iron boride (Fe7B3) [No. 186] | r2SCAN meta-GGA | volume per atom: 9.6 Å^3/atom
CoSb2Te5 [P3] | r2SCAN+rVV10 | ρ: 6.64 g cm⁻³ | energy relative to competing phases: 70 meV per atom | cohesive energy: 2.97 eV per atom | N(EF): 0.21 per eV per atom